DFT results

* CoRuIrMgC in Pmmm, superlattice, 1/1 stacking: MACE-MPA-0 (machine-learned potential) E_f -0.07 eV per atom
* hcp silver: PBEsol incompressibility 118 GPa [expt.: Ag (phase not stated): bulk modulus 103.6 GPa (293 K, cubic, from single-crystal elastic constants)]
* Cs2PdBiSb in C2/m, 2 + 2 superlattice: AM05 (remark: doubtful: it includes the strain energy of another functional's geometry) E_f -0.51 eV per atom
* ordered Fe3Al0.5Ga0.5 in P4/mmm, superlattice, 1/1 stacking: TASK net magnetic moment μ 1.93 μ_B/atom